{"formula": "TaS3", "sg": "C2/m", "case": "r2SCAN structure, axes b < c < a", "xc": "HSE06 + Boltzmann transport with a constant mean free path", "remark": "the same calculation in r2SCAN missed its lab check; without dispersion, so weakly bound layers or chains may lie too far apart; the mean Hall coefficient's sign depends on the scattering that is assumed; may not be converged; so anisotropic that a polycrystal's value can lie far from the mean; numerically unsure, as it hardly conducts in one direction", "direction-averaged ordinary low-field Hall coefficient RH at 295 K (negative for electrons) [×10⁻¹⁰ m³/C]": 9.43}